Computed values

Formula & Symmetry & Method & Result \\
\hline
Na2MnNiP2 & P4/nmm & r²SCAN & V/N 17.4 Å3/atom \\
CsTl4BrCl4 & P-3m1 & r²SCAN & formation energy with respect to competing phases 27 meV per atom \\